r2SCAN with half a core hole run on amorphous In-Ga mixed oxide with a molar In-to-Ga ratio of 1:1, O atom (neighbours Ga at 2.11 Å (which has 5 O), In at 2.11 Å (6 O), In at 2.22 Å (5 O), In at 2.28 Å (7 O)), defect-free quenched configuration #4, spectral broadening 1 eV, measured ZnO peak used as the energy calibration standard (remark: not checked against measurements; a learned potential made the glass) finished: O K-edge absorption cross section at the 1st of 2 peaks = 1.25 Mb, O K-edge XANES peak height (absolute cross section, 2nd of 2 peaks) = 1.21 Mb
LAK with a full core hole on r2SCAN geometries run on amorphous mixed oxide of indium, gallium and zinc in the atomic proportions 2:1:2, O atom (of a hydroxyl; neighbours Zn at 1.93 Å (which has 4 O), Zn at 2.07 Å (4 O), In at 2.43 Å (5 O); H at 0.979 Å; 0.98 Å from the defect) at interstitial H (charge +1; as a hydroxyl; nearest metals Zn at 2.4 Å, Zn at 2.5 Å, In at 2.8 Å, Ga at 3.0 Å and In at 3.1 Å), 1 eV line broadening, absolute energy scale set by the measured peak of ZnO (remark: not checked against measurements; a learned potential made the glass) finished: O K-edge absorption cross section at the 1st of 2 peaks = 1.47 Mb, O K-edge XANES peak height (absolute cross section, 2nd of 2 peaks) = 0.39 Mb
r2SCAN with a full core hole run on a-InGaZnO₄ at a low density of 5.53 g/cm³, O atom (neighbours Ga at 1.84 Å (which has 4 O), In at 2.16 Å (6 O), Zn at 2.19 Å (5 O), In at 2.32 Å (6 O)), defect-free quenched configuration #2, spectral broadening 1 eV, measured ZnO peak used as the energy calibration standard (remark: not checked against measurements; a learned potential made the glass) finished: O K-edge absorption cross section at the 1st of 2 peaks = 0.94 Mb, O K-edge XANES peak height (absolute cross section, 2nd of 2 peaks) = 1.01 Mb
r2SCAN with a full core hole run on amorphous mixed oxide of indium, gallium and zinc in the atomic proportions 10:1:1, O atom (neighbours In at 2.09 Å (which has 5 O), In at 2.16 Å (6 O), In at 2.19 Å (6 O), In at 2.38 Å (5 O)), defect-free quenched configuration #4, spectral broadening 1 eV, measured ZnO peak used as the energy calibration standard (remark: not checked against measurements; a learned potential made the glass) finished: O K-edge absorption cross section at the 1st of 2 peaks = 1.51 Mb, O K-edge XANES peak height (absolute cross section, 2nd of 2 peaks) = 0.65 Mb
r2SCAN with a full core hole run on amorphous mixed oxide of indium, gallium and zinc in the atomic proportions 1:1:4, O atom (neighbours Ga at 1.90 Å (which has 5 O), In at 2.10 Å (6 O), Zn at 2.11 Å (4 O), Zn at 2.20 Å (4 O); 2.79 Å from the defect) at an O vacancy (charge 0; the missing O was bonded to 1 Ga and 3 Zn; nearest metals Zn at 1.5 Å, Ga at 1.6 Å, Zn at 2.2 Å, Zn at 2.6 Å and Zn at 2.8 Å), 1 eV line broadening, absolute energy scale set by the measured peak of ZnO (remark: not checked against measurements; a learned potential made the glass; includes a lasting rearrangement of the glass) finished: O K-edge absorption cross section at the 1st of 3 peaks = 1.13 Mb, O K-edge XANES peak height (absolute cross section, 2nd of 3 peaks) = 0.77 Mb, oxygen K-edge X-ray absorption cross section at peak 3 of 3 = 0.43 Mb
LAK with a full core hole on r2SCAN geometries run on amorphous mixed oxide of indium, gallium and zinc in the atomic proportions 5:1:6, O atom (neighbours Zn at 1.91 Å (which has 4 O), In at 2.15 Å (5 O), In at 2.35 Å (6 O), In at 2.43 Å (6 O); 2.79 Å from the defect) at an O vacancy (charge +2; the missing O was bonded to 2 In and 2 Zn; nearest metals Zn at 1.9 Å, In at 2.2 Å, In at 2.3 Å, Zn at 2.6 Å and Ga at 3.2 Å), 1 eV line broadening, absolute energy scale set by the measured peak of ZnO (remark: not checked against measurements; a learned potential made the glass) finished: O K-edge absorption cross section at the 1st of 3 peaks = 1.05 Mb, O K-edge XANES peak height (absolute cross section, 2nd of 3 peaks) = 0.68 Mb, oxygen K-edge X-ray absorption cross section at peak 3 of 3 = 0.42 Mb
LAK with a full core hole on r2SCAN geometries run on amorphous mixed oxide of indium, gallium and zinc in the atomic proportions 1:3:2, O atom (of a hydroxyl; neighbours Zn at 1.97 Å (which has 4 O), In at 2.11 Å (6 O); H at 0.984 Å; 0.98 Å from the defect) at interstitial H (charge +1; as a hydroxyl; nearest metals Zn at 2.5 Å, In at 2.7 Å, Zn at 2.8 Å, Ga at 3.0 Å and Zn at 3.0 Å), 1 eV line broadening, absolute energy scale set by the measured peak of ZnO (remark: not checked against measurements; a learned potential made the glass) finished: absorption cross-section at the only O K-edge peak = 1.58 Mb
LAK with a full core hole on r2SCAN geometries run on amorphous mixed oxide of indium, gallium and zinc in the atomic proportions 4:2:3, mean spectrum of 8 random O atoms, defect-free quenched configuration #2, spectral broadening 1 eV, measured ZnO peak used as the energy calibration standard (remark: not checked against measurements; a learned potential made the glass) finished: absorption cross-section at the only O K-edge peak = 0.80 Mb
LAK with a full core hole on r2SCAN geometries run on amorphous In2O3, O atom (of a hydroxyl; neighbours In at 2.18 Å (which has 6 O), In at 2.18 Å (5 O), In at 2.57 Å (6 O); H at 0.970 Å; 0.97 Å from the defect) at interstitial H (charge +1; as a hydroxyl; nearest metals In at 2.6 Å, In at 2.6 Å, In at 2.8 Å, In at 2.8 Å and In at 3.5 Å), 1 eV broadening, energy scale calibrated to ZnO's measured peak (remark: not checked against measurements; a learned potential made the glass) finished: O K-edge absorption cross section at the 1st of 2 peaks = 1.67 Mb, O K-edge XANES peak height (absolute cross section, 2nd of 2 peaks) = 0.67 Mb
LAK with a full core hole on r2SCAN geometries run on amorphous In-Zn mixed oxide with a molar In-to-Zn ratio of 1:3, O atom (neighbours Zn at 2.04 Å (which has 4 O), In at 2.15 Å (5 O), In at 2.18 Å (5 O), In at 2.26 Å (6 O)), defect-free quenched configuration #4, spectral broadening 1 eV, measured ZnO peak used as the energy calibration standard (remark: not checked against measurements; a learned potential made the glass) finished: O K-edge absorption cross section at the 1st of 3 peaks = 1.25 Mb, O K-edge XANES peak height (absolute cross section, 2nd of 3 peaks) = 0.71 Mb, oxygen K-edge X-ray absorption cross section at peak 3 of 3 = 0.35 Mb
r2SCAN with a full core hole run on amorphous mixed oxide of indium, gallium and zinc in the atomic proportions 5:1:3, O atom (neighbours Zn at 2.01 Å (which has 4 O), In at 2.17 Å (6 O), Zn at 2.34 Å (5 O), In at 2.43 Å (6 O), In at 2.48 Å (6 O)), quenched structure 2 without defects, reorganized into a lower-energy form, spectrum broadened by 1 eV, energy scale aligned using the measured ZnO peak (remark: not checked against measurements; a learned potential made the glass) finished: O K-edge absorption cross section at the 1st of 3 peaks = 1.01 Mb, O K-edge XANES peak height (absolute cross section, 2nd of 3 peaks) = 0.99 Mb, oxygen K-edge X-ray absorption cross section at peak 3 of 3 = 0.36 Mb
LAK with a full core hole on r2SCAN geometries run on amorphous mixed oxide of indium, gallium and zinc in the atomic proportions 1:2:1, O atom (neighbours Ga at 1.82 Å (which has 4 O), Zn at 1.93 Å (4 O), In at 2.18 Å (6 O), Zn at 2.37 Å (5 O)), defect-free quenched configuration #3, spectral broadening 1 eV, measured ZnO peak used as the energy calibration standard (remark: not checked against measurements; a learned potential made the glass) finished: O K-edge absorption cross section at the 1st of 4 peaks = 0.79 Mb, O K-edge XANES peak height (absolute cross section, 2nd of 4 peaks) = 0.82 Mb, oxygen K-edge X-ray absorption cross section at peak 3 of 4 = 0.94 Mb, O K-edge XAS peak cross-section (peak 4 of 4) = 0.35 Mb